Computed values

Rb2MgTe2 (Ibam), T = 300 K | r2SCAN+rVV10 | median vg of heat-carrying phonons along the direction of lowest κ: 0.90 km/s | median phonon lifetime (heat-carrying modes, minimum-κ direction): 7.3 ps
Ba2MoO5 (Pna21), at 600 K | r²SCAN | frequency at 50% cumulative lattice thermal conductivity for 100 nm grains: 45 cm-1 | frequency at 90% cumulative lattice thermal conductivity for 100 nm grains: 307 cm-1
Al5C3N (P63/mmc) | r²SCAN | slope of the CB edge energy vs. temperature at T = 300 K in a fixed cell: -0.21 meV/K | fixed-lattice zero-point renormalisation of the conduction band edge: -122 meV | conduction band edge shift at 300 K (fixed lattice): -153 meV
Ba2YF7 (P21/c), at 300 K | r²SCAN | lattice thermal conductivity: 1.3 W/m-K | isotopically pure κph: 1.3 W/m-K | phonon thermal conductivity κph in grains of size 100 nm: 1.2 W/m-K | lattice thermal diffusivity: 0.59 mm²/s | heat capacity at constant volume (Cv): 2.25 MJ/(m³ K) | anharmonic linewidth/frequency (heat-capacity-weighted, %): 5.0